HfO$_2$ (space group Pca2$_1$), F on the O site, O site in a shell of 3 Hf, mean radius 2.10 Å, charge states 0 and -1 with net moments of 1 μB and 0 μB respectively, the 0 state being metastable by HISS (remark: one charge is never the lowest (negative U)) → configuration-coordinate difference ΔQ between the q = 0 and q = -1 equilibrium geometries 5.60 amu^½ Å, maximum atomic displacement between charge states 0 and -1 0.45 Å